Task: estimate the PET-MAD-S 1.6 (machine-learned potential) result for ordered Al₀.₅Ga₀.₅F₃ (#148).
Answer: θD from the mean sound velocity 546.8 K

Task: estimate the HSE06 result for neutral Te_{Se} (next to 4 Be) in Be2 Se2 Te3 Zn3 (#8) (calculated in a cell of 30 atoms).
Answer: calculated largest eigenvalue gap in the neighborhood of the Fermi level 1.875 eV and calculated E_gap (HOMO-LUMO) 1.875 eV

Task: estimate the PBEsol result for a (112̄0) slab of ordered In₀.₅Ga₀.₅Sb₀.₅As₀.₅ (#156) (6.6 Å thick film) (remark: doubtful: it includes the strain energy of another functional's geometry).
Answer: surface energy σ 0.50 J m-2

Q: What does PBEsol give for the (010) surface of Al2Se3 (Cc) (10.0 Å film)?
A: The surface energy σ is 0.41 J m-2.

Task: estimate the PBEsol result for N substituting for O (3-fold site) in ZrO2 (Pca21) (1 in 16) (remark: doubtful: two programs disagree under PBEsol).
Answer: largest atomic spin magnetic moment 0.582 Bohr magnetons

Q: What does PBEsol give for the (11-20) surface of Al2PAs (R3m) (15.8 Å film)?
A: The electron affinity is 4.51 eV.

Q: What does r2SCAN give for As_{Si} (site 1 of 4) in ordered W₀.₇₅Mo₀.₂₅Si₂ (#10) (12.5% As doping)?
A: The density of states within about 0.4 eV of the Fermi energy is 0.197 states/eV per atom.

Q: What does PBE give for a 2D form of Ge1 Se1?
A: The ionisation energy is 4.54 eV.

Task: estimate the PET-MAD-S 1.6 (machine-learned potential) result for the (100) surface of In5P2As2Sb (I-4m2) (6.4 Å film).
Answer: surface energy σ 0.62 J m-2

Q: What does LDA give for ordered Ge₀.₀₆₂₅Si₀.₉₃₇₅ (#156)?
A: The calculated largest eigenvalue gap in the neighborhood of the Fermi level is 0.263 eV and the calculated E_gap (HOMO-LUMO) is 0.263 eV.

Task: estimate the PBE+D3(BJ) result for ordered Hf₀.₅Zr₀.₅SSe (#156).
Answer: lattice parameter a 3.674 Å and lattice parameter c 11.81 Å

Q: What does HSE06@PBE give for a (100) slab of Al1 As2 Ga2 P1 (#44) (8.0 Å thick film)?
A: The electron affinity is 3.78 eV.

Q: What does PBE give for Ge_{In} in w-InN (1 of 18 replaced)?
A: The calculated E_gap (HOMO-LUMO) is 0.000 eV.

Task: estimate the SevenNet-0+D3(BJ) (machine-learned potential) result for S2 Se4 Sn3 (#8).
Answer: frequency of the lowest Γ-point optical mode (negative values denote imaginary frequencies) 40.29 cm^-1

Q: What does LDA give for C_{Si} (site 2 of 2) in R8 Si (1 of 32 replaced) (remark: doubtful: it includes the strain energy of another functional's geometry)?
A: The ΔE_sub is 1.61 eV.

Q: What does PBE give for a (110) slab of 3C-SiC (slab thickness 15.5 Å, H-passivated)?
A: The electron affinity is 3.37 eV.

Task: estimate the rev-vdW-DF2 result for Fe_{Mo} in alpha-MoTe₂ (+2% biaxial strain in the (0001) plane, 1/8 doping) (remark: doubtful: the moment doesn't fit the electron count, so bands are partly filled on this k-mesh).
Answer: total spin moment per cell 1.56 Bohr magnetons and largest atomic spin magnetic moment 1.581 Bohr magnetons

Task: estimate the PBE+D3(BJ) result for Hf3 Se8 Ta1 (#12).
Answer: density of states within about 0.4 eV of the Fermi energy 0.272 states/eV per atom

Task: estimate the PBEsol result for C_{N} in willemite-II Si₃N₄ (1 of 16 replaced).
Answer: total spin moment per cell 0.999 Bohr magnetons and largest atomic spin magnetic moment 0.337 Bohr magnetons

Task: estimate the PBE result for a 2D form of Mo3 Nb1 S12 V2.
Answer: mean NN distance 2.383 Å, vertical distance between the top and bottom atoms 3.122 Å, lattice parameter a 6.448 Å, length of lattice vector b 8.524 Å, V–neighbour distance averaged over the 6 closest atoms 2.366 Å and Nb–neighbour distance averaged over the 6 closest atoms 2.457 Å

Q: What does WC give for C1 N1 Ti2 (#166)?
A: The density of states within about 0.4 eV of the Fermi energy is 0.337 states/eV per atom.

Task: estimate the PET-OMat-S (machine-learned potential) result for a (110) slab of L10 NiPd (#123) (5.7 Å thick film).
Answer: surface energy σ 1.78 J m-2

Task: estimate the Stillinger-Weber (force field) result for CdZnSe2 (Pmc21).
Answer: volume per atom 25.1 Å^3/atom

Task: estimate the LDA result for In15SnSb12As4 (R3m).
Answer: calculated E_gap (HOMO-LUMO) 0.000 eV